Calculated properties

V_C near the 4H-SiC/SiO₂ interface, SiO₂ on both polar faces, 4H-SiC(0001)/SiO₂, Si face, interface 1, 1.3 Å inside the SiC, site coordination 4 Si
functional: r2SCAN meta-GGA
remark: one site in one model; includes a wider rearrangement of the stack; the same calculation in HSE06 missed its lab check
transition level above valence band of 4H-SiC (0/-2): 2.35 eV